Calculated properties

formula & symmetry & functional & remark & E$_{form}$ [eV per atom] & experiment \\
\hline
WNb$_2$CN$_2$ & Ima2 & LDA & doubtful: it includes the strain energy of another functional's geometry & -1.03 & - \\
CdRb$_2$Se$_2$O$_6$ & R$\bar{3}$m & r2SCAN & doubtful: it includes the strain energy of another functional's geometry & -1.42 & - \\
ZnSe & P63/mmc & PBE+D3(BJ) & - & -0.41 & ZnSe (F-43m): formation enthalpy -170.3 kJ/mol \\
Zr$_5$CN$_4$ & R$\bar{3}$m & PBEsol & doubtful: it includes the strain energy of another functional's geometry & -1.96 & - \\
Cs2Zn3N2S & P6/mmm & PBE+D3(BJ) & doubtful: it includes the strain energy of another functional's geometry & -0.10 & - \\
lanthanum scandate & P2$_1$/m & PBE & - & -3.49 & - \\
tetragonal potassium hexabromostannate & - & PBE & - & -1.28 & K2SnBr6 (phase not stated): formation enthalpy -1218 kJ/mol, or -1.4026 eV/atom (298 K) \\
dicalcium silicate & P2$_1$/c & PBEsol & - & -3.14 & formation enthalpy -3.417 eV/atom (monoclinic) \\
In$_2$Co & I4/mmm & SevenNet-0 (machine-learned potential) & - & 0.12 & - \\
half-Heusler BiNiLu & - & PET-OMat-S+D3(BJ) (machine-learned potential) & - & -0.66 & - \\
SnGe$_2$O$_6$ & C222 & PBE & doubtful: it includes the strain energy of another functional's geometry & -1.37 & - \\
TaBiPb$_2$O$_6$ & P4/mmm & PBE & - & -1.51 & - \\
Li4Mg2SiSn & Cmm2 & MACE-MPA-0 (machine-learned potential) & - & -0.30 & - \\
AlB$_4$P$_5$ & R3m & PET-MAD-S 1.6 (machine-learned potential) & - & -0.37 & - \\
ordered Cd$_{0.25}$Hg$_{0.75}$Te & Cm & MACE-MPA-0 (machine-learned potential) & - & -0.26 & - \\
PbMg$_2$PBr$_3$ & P4/mmm & PET-OMat-S (machine-learned potential) & - & -0.88 & - \\